{"compound": "Ti3Ga3Al2", "space_group": "Pmmm", "method": "r2SCAN", "K_0 [GPa]": 118}
{"compound": "Sr2RuCuZn6", "space_group": "C2/m", "method": "PET-MAD-S 1.6 (machine-learned potential)", "K_0 [GPa]": 63}
{"compound": "V2PdAg", "space_group": "P4/mmm", "method": "PET-OMat-S (machine-learned potential)", "K_0 [GPa]": 156}
{"compound": "Ba2NiI", "space_group": "P2_1/m", "method": "PET-OMat-S (machine-learned potential)", "K_0 [GPa]": 12}